Calculated properties

(101) HfNi2Si2 surface in I4/mmm, No. 139, Hf termination above Ni and, on the other side, Ni termination above Si by r2SCAN → mean surface energy 2.37 J/m², mean tensile surface stress averaged over directions 0.8 N/m
(10-11) SrAlGe surface in P-6m2, No. 187, Al termination above Sr and, on the other side, Ge termination above Sr by r2SCAN → mean surface energy 0.65 J/m², mean tensile surface stress averaged over directions 0.7 N/m
ScHfN2 in P4/mmm, (001) surface, ending in ScN over HfN and, on the other side, ending in HfN over ScN by r2SCAN → mean surface energy 1.62 J/m², mean tensile surface stress averaged over directions 3.6 N/m
CaRu2As2 in I4/mmm, (001) surface, ending in As over 2 Ru and, on the other side, ending in Ca over As by r2SCAN → mean surface energy 0.81 J/m², mean tensile surface stress averaged over directions 0.5 N/m
(0001) La7Pd3 surface in P6_3mc, No. 186, 3 La termination above 3 La and 3 Pd and, on the other side, La termination above 3 Pd by r2SCAN → mean surface energy 0.89 J/m², mean tensile surface stress averaged over directions 0.6 N/m
(0001) BaAu5 surface in P6/mmm, No. 191, BaAu2 termination above 3 Au and, on the other side, 3 Au termination above BaAu2 by r2SCAN → mean surface energy 0.89 J/m², mean tensile surface stress averaged over directions 1.6 N/m
TiTaGeC in P63mc, (0001) surface, ending in Ge over Ta and, on the other side, ending in Ti over C by r2SCAN → mean surface energy 2.27 J/m², mean tensile surface stress averaged over directions 2.3 N/m
Cs3As5O9 in P31m, (11-20) surface, ending in 2 Cs over 2 O and, on the other side, ending in As over O by r2SCAN → mean surface energy 0.42 J/m², filled surface states above valence top 0.30 eV, empty surface states below conduction bottom 1.71 eV, mean tensile surface stress averaged over directions -0.1 N/m
(001) YRh2GeSi surface in I4mm, No. 107, Y termination above Si and, on the other side, Ge termination above 2 Rh by r2SCAN → mean surface energy 1.43 J/m², mean tensile surface stress averaged over directions 0.2 N/m
(01-11) Mg3Ta6O11 surface in P-3m1, No. 164, half a plane of Mg termination above Ta and, on the other side, half a plane of Mg termination above Ta4O5 by r2SCAN → mean surface energy 1.86 J/m², mean tensile surface stress averaged over directions 1.2 N/m
(010) CePdIn4 surface in Cmcm, No. 63, 2 In termination above In and, on the other side, In termination above Ce by r2SCAN → mean surface energy 0.92 J/m², mean tensile surface stress averaged over directions 0.7 N/m
(110) gamma-brass Au5Zn8 surface, Au4Zn4 termination above Zn and, on the other side, Zn termination above 2 Zn by r2SCAN → mean surface energy 0.97 J/m², mean tensile surface stress averaged over directions 2.3 N/m
(100) La5ZnTe4 surface in I4/m, No. 87, half a plane of LaTe termination above LaZn and, on the other side, half a plane of LaTe termination above Te by r2SCAN+rVV10 → mean surface energy 0.84 J/m², mean tensile surface stress averaged over directions 0.7 N/m
(001) La3Ni3Si7 surface in Amm2, No. 38, half a plane of La termination above Ni and, on the other side, half a plane of La termination above Si and 2 Si by r2SCAN → mean surface energy 1.57 J/m², mean tensile surface stress averaged over directions 0.6 N/m
(10-11) Mg2Ni3P surface in R-3m, No. 166, Mg termination above Ni and, on the other side, Ni2P termination above Mg by r2SCAN → mean surface energy 1.55 J/m², mean tensile surface stress averaged over directions 1.7 N/m
(30-1) Hf2S3 surface in Cc, No. 9, Hf2S3 termination above Hf2S3 by r2SCAN → mean surface energy 1.10 J/m², mean tensile surface stress averaged over directions -0.2 N/m
(001) Ca3YTi4O12 surface in Pm, No. 6, 2 O termination above Y and, on the other side, 2 O termination above Ca by r2SCAN → mean surface energy 1.38 J/m², mean tensile surface stress averaged over directions 0.0 N/m
(101) LaMnCoGe2 surface in I-4m2, No. 119, Mn termination above Ge and, on the other side, La termination above Co by r2SCAN → mean surface energy 1.45 J/m², mean tensile surface stress averaged over directions 0.6 N/m
Sr2Au4GaSi3 in P-4m2, (100) surface, ending in SrAu2Si2 over SrAu2GaSi and, on the other side, ending in SrAu2GaSi over SrAu2Si2 by r2SCAN → mean surface energy 0.90 J/m², mean tensile surface stress averaged over directions 1.7 N/m
(101) ZnGa2GeN4 surface in I-42m, No. 121, half a plane of Zn termination above N by r2SCAN → mean surface energy 2.48 J/m², filled surface states above valence top 0.94 eV, empty surface states below conduction bottom 0.24 eV, mean tensile surface stress averaged over directions -0.8 N/m
La2Mg4IrPd in Amm2, (100) surface, ending in Mg over LaIr and, on the other side, ending in Mg over LaPd by r2SCAN → mean surface energy 0.93 J/m², mean tensile surface stress averaged over directions 1.1 N/m
(100) MnIr5Al4 surface in P4/mmm, No. 123, Mn0.5Al2.5 (out of MnAl4) termination above 5 Ir and, on the other side, Mn0.5Al1.5 (out of MnAl4) termination above 5 Ir by r2SCAN → mean surface energy 2.97 J/m², mean tensile surface stress averaged over directions 2.7 N/m
(0001) TaNbInC surface in P-6m2, No. 187, In termination above Ta and, on the other side, Ta termination above C by r2SCAN → mean surface energy 1.89 J/m², mean tensile surface stress averaged over directions 2.0 N/m
(0001) Er6MnBi2 surface in P-62m, No. 189, Er3Mn termination above Er3Bi2 and, on the other side, Er3Bi2 termination above Er3Mn by r2SCAN+rVV10 → mean surface energy 1.29 J/m², mean tensile surface stress averaged over directions 1.2 N/m
(001) ScZr2N2 surface in Immm, No. 71, Sc termination above N and, on the other side, N termination above Zr by r2SCAN → mean surface energy 2.05 J/m², mean tensile surface stress averaged over directions 0.2 N/m
(101) CaNi5Ge3 surface in P4/mbm, No. 127, half a plane of Ni termination above 2 Ni and NiGe2 by r2SCAN → mean surface energy 1.51 J/m², mean tensile surface stress averaged over directions 1.0 N/m
(100) Ca6InO8 surface in Fm-3m, No. 225, O termination above Ca4O2 and, on the other side, Ca2InO4 termination above O by r2SCAN → mean surface energy 0.74 J/m², mean tensile surface stress averaged over directions 1.7 N/m
(0001) ScCo3B2 surface in P6/mmm, No. 191, ScB2 termination above 3 Co and, on the other side, 3 Co termination above ScB2 by r2SCAN → mean surface energy 3.10 J/m², mean tensile surface stress averaged over directions 2.5 N/m
(101) ZnSnAsP surface in I2_12_12_1, No. 24, half a plane of P termination above Zn by r2SCAN → mean surface energy 0.78 J/m², mean tensile surface stress averaged over directions 1.1 N/m
(10-11) Fe3Rh4Zn surface in R-3m, No. 166, Rh termination above Fe, Rh, Fe, Rh and Fe and, on the other side, Zn termination above Rh by r2SCAN → mean surface energy 2.42 J/m², mean tensile surface stress averaged over directions 2.2 N/m
(100) Heusler Ni2ZrIn surface, ZrIn termination above 2 Ni and, on the other side, 2 Ni termination above ZrIn by r2SCAN → mean surface energy 2.05 J/m², mean tensile surface stress averaged over directions 2.2 N/m
(110) Ti5AlSb2 surface in I4/mcm, No. 140, 2 Ti termination above Sb and, on the other side, Ti2Sb2 termination above 2 Ti by r2SCAN → mean surface energy 1.70 J/m², mean tensile surface stress averaged over directions 2.0 N/m